Calculated properties

crystal; space group; case; method; shortest H–Al separation, defect charge +2 [angstrom]; off-centre displacement of the H atom at charge +2 [angstrom]; shortest H–Al separation, defect charge 0 [angstrom]; off-centre displacement of the H atom at charge 0 [angstrom]; shortest H–Al separation, defect charge -1 [angstrom]; off-centre displacement of the H atom at charge -1 [angstrom]
InAlP2; P-4m2; H on P's site; DD-RSH-CAM; 1.70; 0.75; 1.87; 1.29; 1.76; 1.19